Fr₂Cs₃HBr₄ in #8 | r2SCAN meta-GGA | mean Fr–neighbor distance (6 nearest neighbors): 3.644 Å | mean Cs–neighbor distance (6 nearest neighbors): 3.614 Å